DFT results

Within r2SCAN on HSE06 geometries, a vacancy of Zn next to interstitial H in wurtzite ZnO (P63mc) (charge 0, spin 1/2, about C1 symmetry, nucleus: O with 4 Zn at 1.95 to 1.99 Å, 3.02 Å from the atom with the most spin) is found to have a nuclear quadrupole coupling constant of ¹⁷O of -0.68 MHz and a ∫(ρ↑ − ρ↓) dV over the atom's Voronoi cell of 0.044 electrons. a shorted capacitor of polar (Pca21) Hf0.5Zr0.5O2 (001) between Ti-ended TiN(111) electrodes (8 cation planes thick, ordered alloy, rock-salt TiN strained to fit the film, abrupt single-domain model, polarization counted from cubic fluorite, with 1/6 O added for each outermost cation at its top interface, polarized toward the top interface) was studied in TASK on r2SCAN+rVV10 geometries (remark: not checked against measurements; sensitive to spin), where its out-of-plane electric field Ez inside the film (negative if antiparallel to P) equals -0.5 MV/cm. Within DFT (r2SCAN), In on Hf's site next to interstitial H in monoclinic HfO2 (P21/c) (charge 0) (remark: such values missed their lab check) is found to have an initial-state O 1s core-level binding energy shift relative to the pristine crystal for an atom 1.1 Å from the defect center of 1.55 eV, an initial-state O 1s core-level binding energy shift relative to the pristine crystal for an atom 2.1 Å from the defect center of -0.26 eV, an O 1s core-electron binding energy shift ΔCEBE referenced to defect-free bulk (initial-state model, mean of 2 atoms at a distance of 2.2 Å from the defect centre) of -0.22 eV, an initial-state O 1s core-level binding energy shift relative to the pristine crystal for an atom 2.7 Å from the defect center of -0.14 eV, an O 1s core-electron binding energy shift ΔCEBE referenced to defect-free bulk (initial-state model, mean of 2 atoms at a distance of 3.1 Å from the defect centre) of 0.04 eV and an initial-state O 1s core-level binding energy shift relative to the pristine crystal for an atom 3.2 Å from the defect center of -0.07 eV. Within DFT (r2SCAN), wurtzite-structure Al0.75Sc0.25N containing 2.08 at.% zinc and 2.08 at.% silicon relative to total cations (cell and ions relaxed to zero stress, single Al34Sc12SiZnN48 SQS cell) is found to have a piezoelectrically stiffened longitudinal sound velocity along the c axis of 9.34 km/s.